{"formula": "low-density a-InGaZnO4 model with ρ = 5.53 g·cm⁻³", "case": "O atom (neighbours Ga at 1.85 Å (which has 4 O), Zn at 1.90 Å (5 O), Zn at 1.92 Å (3 O); 2.61 Å from the defect) at an O vacancy holding two H (charge +1; as two H on metals; the missing O was bonded to 1 Ga and 2 Zn; nearest metals Zn at 1.8 Å, Ga at 2.2 Å, Zn at 2.5 Å, Zn at 3.3 Å and Ga at 3.7 Å)", "xc": "r²SCAN", "remark": "a learned potential made the glass; the structure isn't a minimum in HSE06; this form is never the stable one in HSE06", "isotropic component of the ¹⁷O hyperfine tensor [MHz]": -22.4, "principal ¹⁷O hyperfine coupling constant of smallest magnitude [MHz]": 0.9, "¹⁷O hyperfine tensor eigenvalue of second-largest magnitude [MHz]": 1.0, "principal ¹⁷O HFCC (largest in magnitude) [MHz]": -69.3}